Calculated properties

Task: estimate the PW91 result for SnGeSi2O8 (space group P1) (remark: doubtful: it includes the strain energy of another functional's geometry).
Answer: energy of mixing from SnSiO4 and GeSiO4 in the P21 structure -1.439 meV/atom